Crystal, Symmetry, Case, Method, Remark, Result
AuIn2Ag2Sb, R-3m, -, PET-OMAD-S (machine-learned potential), -, bulk modulus B 67 GPa
Mo2SSeTe2, R3m, +2.4% biaxial strain in the (0001) plane, r²SCAN+rVV10, -, cell volume per atom 22.8 Å³/atom
LaPd2Sn, R-3m, -, HSE06 hybrid DFT, -, Debye temperature (elastic) 226.2 K
Cd2SnGeP4, I-4, +3.6% biaxial strain in the (100) plane, HSE06 hybrid DFT, without LO-TO splitting, highest optical phonon frequency at Γ 356 cm-1